DFT results

MgSiN2 (R3m, no. 160) / r2SCAN (remark: doubtful: it includes the strain energy of another functional's geometry) / formation energy -0.95 eV/atom
Ba2BiSbO6 (R-3) / r2SCAN / formation energy -2.24 eV/atom
HfGeSi2O8 (I-4m2, no. 119) / SevenNet-0 (machine-learned potential) / formation energy -2.52 eV/atom
TaNbSe5 (Amm2) / PBEsol / formation energy -0.38 eV/atom
AgCu3InBi (P-6m2, no. 187) / PET-OMat-S (machine-learned potential) / formation energy 0.26 eV/atom
Nb2AsP (Cc) / MACE-MPA-0 (machine-learned potential) / formation energy -0.81 eV/atom
Li2AgSbBr6 (Fm-3m) / r2SCAN / formation energy -0.89 eV/atom
Pb5Sb (R32, no. 155) / SevenNet-l3i5 (machine-learned potential) / formation energy 0.04 eV/atom
InGa2As2Sb (P3m1, no. 156) / MACE-MPA-0 (machine-learned potential) / formation energy -0.18 eV/atom
InAlPBi (P3m1, no. 156) / MACE-MPA-0 (machine-learned potential) / formation energy -0.05 eV/atom
WSn3S7Se (P3m1, no. 156) / rev-vdW-DF2 / formation energy -0.45 eV/atom
MgSnSeTe (P-6m2, no. 187) / PET-MAD-S 1.6 (machine-learned potential) (remark: doubtful: it includes the strain energy of another functional's geometry) / formation energy -0.51 eV/atom